CsNpPuCl6 (C2/c) by r2SCAN+rVV10 shifted to the HSE06 gap -> calculated onset above band gap 0.04 eV, onset of direct absorption at 10 per μm 1.44 eV, direct absorption at 589 nm 0.00 per μm, efficiency of an ideal solar cell 0.5 μm thick by direct absorption 26.5 %
Rb3KAu2Bi2 (Pm) by r2SCAN+rVV10 shifted to the HSE06 gap -> calculated onset above band gap 0.38 eV, onset of direct absorption at 10 per μm 2.13 eV, direct absorption at 589 nm 7.6 per μm, efficiency of an ideal solar cell 0.5 μm thick by direct absorption 22.5 %